Compound, Symmetry, System, Theory, Result
ZrTiSe3Te, P3m1, "neutral Te vacancy, 54-atom cell", HISS, density of states within about 0.4 eV of the Fermi level 0.223 states/eV per atom
Sc6Ir3RhCu2, Cm, -, DFT-LDA, density of states within about 0.4 eV of the Fermi level 0.561 states/eV per atom
Zr3Ta2Ge3, P63/mcm, "V(Zr) (q = 0) center, 32-site supercell", HISS, density of states within about 0.4 eV of the Fermi level 0.353 states/eV per atom
HfTaW2Si2, Fmm2, "Ti(W) center, dopant: Ti, 25%", HSE06 hybrid DFT, density of states within about 0.4 eV of the Fermi level 0.462 states/eV per atom
Sc3Co2Pd, P4/mmm, -, r²SCAN+rVV10, density of states within about 0.4 eV of the Fermi level 0.377 states/eV per atom; spin polarisation near the Fermi level 40.99 %; largest spin moment on one atom 1.230 μB
CoTl2GeO6, R3, -, HISS, density of states within about 0.4 eV of the Fermi level 0.000 states/eV per atom; largest spin moment on one atom 2.716 μB
UCuSb, P63/mmc, "Zr(U) center, 1 in every 12 substituted", DFT-LDA, density of states within about 0.4 eV of the Fermi level 1.638 states/eV per atom; spin polarisation near the Fermi level 21.81 %; net spin moment of the cell 18.45 μB; largest spin moment on one atom 1.814 μB
ThIrAl, P31m, "Fe(Ir) center (next to 3 Al and 6 Th), 1 in every 9 substituted", r²SCAN+rVV10, density of states within about 0.4 eV of the Fermi level 0.635 states/eV per atom
Nb3W5, Im-3m, -, HSEsol, density of states within about 0.4 eV of the Fermi level 0.442 states/eV per atom
Au5Ag2In6Sb2, P1, "V(Au) (q = 0) center (site 4 of 5), 30-site supercell", r2SCAN meta-GGA, density of states within about 0.4 eV of the Fermi level 0.312 states/eV per atom
MgV2Pd9, P4/mmm, "Pd(V) (q = 0) center, 48-site supercell", DFT (PBEsol), density of states within about 0.4 eV of the Fermi level 0.881 states/eV per atom; largest spin moment on one atom 0.000 μB
In2GaSb3, C2/m, "Sn(Ga) center, 1 in every 4 substituted", HSE06 hybrid DFT, density of states within about 0.4 eV of the Fermi level 0.308 states/eV per atom